DFT results

a calculation of effective masses (r²SCAN on HSE06+D3's structure, without spin-orbit coupling) predicts that YCuTe2 (P2/m, no. 10) has a mean hole effective mass mh* of 0.39 m₀, an electron density-of-states effective mass of 0.27 m₀, an electron effective mass in the lightest direction of 0.18 m₀, a largest principal value of the conduction-band effective mass tensor of 0.42 m₀, a vertical energy gap from the conduction band edge to the next band up of 0.69 eV and a DOS effective mass md* for holes of 0.64 m₀. r²SCAN, averaged at 300 K predicts that Ba2SnGeO6 (Fm-3m, no. 225) has a mean hole effective mass mh* of 1.88 m₀. r²SCAN+rVV10, averaged at 300 K gives RbFeSe2 (Immm, no. 71) a mean hole effective mass mh* of 0.88 m₀. a calculation of effective masses (r²SCAN on HSE06's structure, without spin-orbit coupling) gives GaAsO4 (I-4) a mean hole effective mass mh* of 9.21 m₀, an electron density-of-states effective mass of 0.51 m₀, an electron effective mass in the lightest direction of 0.48 m₀, a largest principal value of the conduction-band effective mass tensor of 0.54 m₀, a vertical energy gap from the conduction band edge to the next band up of 4.55 eV and a DOS effective mass md* for holes of 16.12 m₀. r²SCAN, averaged at 300 K gives NaSnN (P63mc, no. 186) a mean hole effective mass mh* of 1.13 m₀. r²SCAN, averaged at 300 K gives Tl2MoO4 (Fddd) a mean hole effective mass mh* of 1.23 m₀. r²SCAN+rVV10, averaged at 300 K gives LuAl3C3 (P63/mmc, no. 194) a mean hole effective mass mh* of 0.36 m₀. r²SCAN, averaged at 300 K gives MgAl2Ge2O8 (Cmce, no. 64) a mean hole effective mass mh* of 2.30 m₀. r²SCAN, averaged at 300 K gives Pb2HgBr6 (P-1, no. 2) a mean hole effective mass mh* of 1.35 m₀. r²SCAN, averaged at 300 K gives CdI2 (Pmma, no. 51) a mean hole effective mass mh* of 1.19 m₀. a calculation of effective masses (r²SCAN on HSE06+D3's structure, without spin-orbit coupling) predicts that CdGeSb2Br4 (P3m1, no. 156) has a mean hole effective mass mh* of 0.38 m₀, an electron density-of-states effective mass of 0.33 m₀, an electron effective mass in the lightest direction of 0.28 m₀, a largest principal value of the conduction-band effective mass tensor of 0.61 m₀, a vertical energy gap from the conduction band edge to the next band up of 0.86 eV and a DOS effective mass md* for holes of 1.16 m₀. r²SCAN+rVV10, averaged at 300 K predicts that CaGe3Te4 (R3m, no. 160) has a mean hole effective mass mh* of 0.51 m₀. r²SCAN+rVV10, averaged at 300 K gives TlInS2-II (R-3m) a mean hole effective mass mh* of 0.38 m₀. r²SCAN+rVV10, averaged at 300 K gives CsAgBr2 (Cmcm, no. 63) a mean hole effective mass mh* of 1.07 m₀. a calculation of effective masses (r²SCAN on HSE06's structure, without spin-orbit coupling) predicts that orthorhombic perovskite CdSnO3 has a mean hole effective mass mh* of 2.55 m₀, an electron density-of-states effective mass of 0.20 m₀, an electron effective mass in the lightest direction of 0.20 m₀, a largest principal value of the conduction-band effective mass tensor of 0.21 m₀, a vertical energy gap from the conduction band edge to the next band up of 3.85 eV and a DOS effective mass md* for holes of 2.79 m₀. r²SCAN+rVV10, averaged at 300 K gives Ca3GeSe4 (Pmn21) a mean hole effective mass mh* of 0.26 m₀. r²SCAN+D4, averaged at 300 K predicts that AgAuI2Cl2 (C2/c, no. 15) has a mean hole effective mass mh* of 2.50 m₀. r²SCAN+rVV10, averaged at 300 K predicts that Ge2SeBr2 (Pmn21, no. 31) has a mean hole effective mass mh* of 0.43 m₀. r²SCAN, averaged at 300 K predicts that rutile GeO2 (P42/mnm, no. 136) has a mean hole effective mass mh* of 1.388 m₀. r²SCAN+rVV10, averaged at 300 K gives Zn2ZrO4 (R-3m, no. 166) a mean hole effective mass mh* of 1.98 m₀. r²SCAN+rVV10, averaged at 300 K gives CaPb2P2 (P63/mmc, no. 194) a mean hole effective mass mh* of 0.24 m₀. a calculation of effective masses (r²SCAN on HSE06's structure, without spin-orbit coupling) gives α-AgSbS2 (C2/c) a mean hole effective mass mh* of 1.53 m₀, an electron density-of-states effective mass of 1.23 m₀, an electron effective mass in the lightest direction of 0.52 m₀, a largest principal value of the conduction-band effective mass tensor of 2.60 m₀, a vertical energy gap from the conduction band edge to the next band up of 0.44 eV and a DOS effective mass md* for holes of 2.89 m₀. r²SCAN+rVV10, averaged at 300 K gives Rb2AgPdI5 (P4/mmm, no. 123) a mean hole effective mass mh* of 0.33 m₀. a calculation of effective masses (r²SCAN on HSE06's structure, without spin-orbit coupling) predicts that Mg4ScPS4 (Cmmm, no. 65) has a mean hole effective mass mh* of 0.29 m₀, an electron density-of-states effective mass of 0.67 m₀, an electron effective mass in the lightest direction of 0.14 m₀, a vertical energy gap from the conduction band edge to the next band up of 0.97 eV, a DOS effective mass md* for holes of 0.51 m₀ and a minimum eigenvalue of the hole effective-mass tensor of 0.17 m₀. a calculation of effective masses (r²SCAN on HSE06's structure, without spin-orbit coupling) predicts that ZnAlBO4 (I-4, no. 82) has a mean hole effective mass mh* of 9.14 m₀, an electron density-of-states effective mass of 0.45 m₀, an electron effective mass in the lightest direction of 0.45 m₀, a largest principal value of the conduction-band effective mass tensor of 0.47 m₀, a vertical energy gap from the conduction band edge to the next band up of 3.64 eV and a DOS effective mass md* for holes of 26.95 m₀. a calculation of effective masses (r²SCAN on HSE06's structure, without spin-orbit coupling) predicts that LaCd2SbO6 (R3) has a mean hole effective mass mh* of 3.35 m₀, an electron density-of-states effective mass of 0.30 m₀, an electron effective mass in the lightest direction of 0.30 m₀, a largest principal value of the conduction-band effective mass tensor of 0.31 m₀, a vertical energy gap from the conduction band edge to the next band up of 2.74 eV and a DOS effective mass md* for holes of 8.90 m₀. r²SCAN+rVV10, averaged at 300 K gives CsSnBrCl2 (P4/mbm, no. 127) a mean hole effective mass mh* of 0.13 m₀. r²SCAN+rVV10, averaged at 300 K gives LaIn2I5 (P21/m, no. 11) a mean hole effective mass mh* of 0.52 m₀. r²SCAN, averaged at 300 K gives TlIn3Br4 (Pmmn) a mean hole effective mass mh* of 0.36 m₀. r²SCAN+D4, averaged at 300 K predicts that Sb3AsO2S4 (P1) has a mean hole effective mass mh* of 0.52 m₀. a calculation of effective masses (r²SCAN on HSE06's structure, without spin-orbit coupling) predicts that Sr2CdAs2 (Pmmn, no. 59) has a mean hole effective mass mh* of 0.27 m₀, an electron density-of-states effective mass of 0.44 m₀, an electron effective mass in the lightest direction of 0.12 m₀, a largest principal value of the conduction-band effective mass tensor of 1.05 m₀, a vertical energy gap from the conduction band edge to the next band up of 0.26 eV and a DOS effective mass md* for holes of 0.43 m₀. a calculation of effective masses (r²SCAN on HSE06's structure, without spin-orbit coupling) gives Tl2Al2Sb2O7 (P-3m1, no. 164) a mean hole effective mass mh* of 5.66 m₀, an electron density-of-states effective mass of 0.89 m₀, an electron effective mass in the lightest direction of 0.53 m₀, a largest principal value of the conduction-band effective mass tensor of 0.66 m₀, a vertical energy gap from the conduction band edge to the next band up of 1.12 eV and a DOS effective mass md* for holes of 14.78 m₀.